Simulation summary

## Mo6PtAl [P-4m2, #115], neutral Mo-on-Pt antisite defect, supercell of 32 atoms
OFR2 results
density of states within about 0.4 eV of the Fermi level: 0.718 states/eV per atom

## CaNbRh [P4/nmm, #129], Ba dopant on a Ca site, 1 out of 8
SOGGA results
density of states within about 0.4 eV of the Fermi level: 0.737 states/eV per atom

## InBi4Te7 [P-3m1], W substituting for Bi (site 1 of 2), 25% W
HSE06+D3(BJ) results
density of states within about 0.4 eV of the Fermi level: 0.304 states/eV per atom

## A15 Cr3Si, In dopant on a Cr site, 1 out of 24
LDA results
density of states within about 0.4 eV of the Fermi level: 0.756 states/eV per atom

## Cu2Pd5 [C2/m]
BEEF-vdW results
density of states within about 0.4 eV of the Fermi level: 1.201 states/eV per atom

## Y2Pd3RhGe4 [C222, #21], Ni dopant on a Pd site (4-fold site), 1 out of 9
r2SCAN+rVV10 results
density of states within about 0.4 eV of the Fermi level: 0.503 states/eV per atom

## MgVGaO4 [Imma, #74], neutral interstitial O, supercell of 28 atoms
PBEsol results
density of states within about 0.4 eV of the Fermi level: 0.253 states/eV per atom
spin polarisation near the Fermi level: 76.33 %
net spin moment of the cell: 3.999 μB
largest spin moment on one atom: 1.464 μB

## Ag4CuIn3 [P3m1, #156], neutral In vacancy (site 2 of 3), supercell of 32 atoms
r2SCAN results
remark: doubtful
density of states within about 0.4 eV of the Fermi level: 0.260 states/eV per atom

## LaPd7 [Fm-3m, #225]
r2SCAN+SOC results
density of states within about 0.4 eV of the Fermi level: 1.006 states/eV per atom

## Sr4Ni2AgAuAl8 [Cm, #8]
HSE06 results
density of states within about 0.4 eV of the Fermi level: 0.362 states/eV per atom

## Mg3Rh3In [R-3m, #166], Co dopant on a Rh site, Co doping level: 8.33%
SCAN+rVV10 results
density of states within about 0.4 eV of the Fermi level: 0.381 states/eV per atom

## Sc4RuIr3 [I4/mmm, #139], Nb dopant on a Sc site, 1 out of 16
r2SCAN results
density of states within about 0.4 eV of the Fermi level: 0.233 states/eV per atom